DFT results

compound; symmetry; functional; minimum direct gap minus fundamental gap from HSE06 with spin-orbit coupling [eV]; Eg(HSE06) − Eg(HSE06+SOC) [eV]
Li7BiS2; I4_1md, No. 109; HSE06 with spin-orbit coupling; 0.00; 0.32